DFT results

Compound, System, Theory, Remark, Result
"model SiOCH: methylated a-SiO2, 2.8 Si-CH3 nm⁻², 1.4 OH nm⁻²", "reaction O-H* + BuCHCH2 → O-(BuCHCH2·H)* (BuCHCH2 = 1-hexene), cell footprint 1.45 nm², gas pressure set to 10 Pa", transition-state theory on r²SCAN+rVV10, this method missed its lab check on sticking probabilities; one patch of a glass that a learned potential made; the slab may have a lower form, "Arrhenius Ea of the reaction from the adsorbed state at 250 °C 1.74 eV; log10 of the first-order pre-exponential factor for reaction of the adsorbed species in s⁻¹ at 250 °C 11.6; log k (base 10, k in s⁻¹) for the surface reaction from the adsorbed state at 250 °C -5.2; log kb (base 10, backward reaction, s⁻¹) at 250 °C -7.3; log10 of the reactive sticking coefficient at 250 °C -16.9"
clean W(110), "reaction C7H5O* + H2O → benzaldehyde + OH* at a full inhibitor layer of benzaldehyde (bound by benzaldehyde → C7H5O* + ½ H2; 2.0 per nm²), cell footprint 1.48 nm², gas pressure set to 10 Pa", transition-state theory on rev-vdW-DF2//r²SCAN+rVV10, r2SCAN+rVV10 missed its lab check on layers' densities and losses; includes a rearrangement of the surface, "Arrhenius Ea of the reaction from the adsorbed state at 250 °C 0.27 eV; log k (base 10, k in s⁻¹) for the surface reaction from the adsorbed state at 250 °C 10.3"
clean Ru(0001), "reaction TiCl4 → TiCl3* + Cl*, cell footprint 1.01 nm², gas pressure set to 10 Pa", transition-state theory on r²SCAN+rVV10, this method missed its lab check on sticking probabilities; a higher saddle may lie on the way; other bonds change too, "Arrhenius Ea of the reaction from the adsorbed state at 250 °C 0.20 eV; log10 of the first-order pre-exponential factor for reaction of the adsorbed species in s⁻¹ at 250 °C 12.8; log k (base 10, k in s⁻¹) for the surface reaction from the adsorbed state at 250 °C 10.8; log kb (base 10, backward reaction, s⁻¹) at 250 °C 10.0; base-10 logarithm of the per-site forward rate in s⁻¹ at 250 °C, assuming no reverse reaction 4.2"
a-Al2O3 with an OH site density of 7.2 sites/nm², "reaction O-H* + Mo(NtBu)2(NMe2)2 → O-Mo(NtBu)2(NMe2)* + HNMe2 (Mo(NtBu)2(NMe2)2 = bis(tert-butylimido)bis(dimethylamido)molybdenum) at a full inhibitor layer of bis(dimethylamino)dimethylsilane (bound by SiMe2(NMe2)2 + H* → SiC4H12N* + C2H7N; 1.8 per nm²), less one molecule per cell,, cell footprint 1.11 nm², gas pressure set to 10 Pa", transition-state theory on ωB97M-V//r²SCAN+rVV10, "not checked against measurements; crowded by its periodic images; from a constrained structure, not a true saddle; one patch of a glass that a learned potential made; the slab has a lower form; the top may be a constrained point on the way into the layer; with estimated vibrations", "Arrhenius Ea of the reaction from the adsorbed state at 250 °C 0.71 eV; log k (base 10, k in s⁻¹) for the surface reaction from the adsorbed state at 250 °C 5.2"
a-Si3N4 slab terminated by NH2 (4.3 nm⁻²) and NH (4.3 nm⁻²), "reaction [C6H4N3]* + MoO2Cl2 → Cl* + [C6H4N3]MoO2Cl at a full inhibitor layer of benzotriazole (bound by benzotriazole + NH2* → C6H4N3* + NH3; 3.4 per nm²), cell footprint 1.16 nm², gas pressure set to 10 Pa", transition-state theory on HSE06-D3(BJ)//r²SCAN+rVV10, not checked against measurements; an unconfirmed saddle; its edge-sharing tetrahedra may be unusually reactive; one patch of a glass that a learned potential made; the slab has a lower form; with estimated vibrations, "Arrhenius Ea of the reaction from the adsorbed state at 400 °C 1.63 eV; log k (base 10, k in s⁻¹) for the surface reaction from the adsorbed state at 400 °C 1.0; log kb (base 10, backward reaction, s⁻¹) at 400 °C 9.8; log10 of the reactive sticking coefficient at 400 °C -9.5"